Formula & Space group & Method & Mass density [g/cm3] & Energy relative to competing phases [meV atom⁻¹] & Cohesive energy of the solid [eV per atom] & DOS at E$_F$ [per eV per atom] \\
\hline
KCa4Hg2GaC16 & P-3m1 & r2SCAN+rVV10 & 3.91 & 63 & 5.88 & 0.26 \\
MgMnSi & P4/nmm, No. 129 & r2SCAN meta-GGA & 3.56 & 33 & 3.45 & 0.39 \\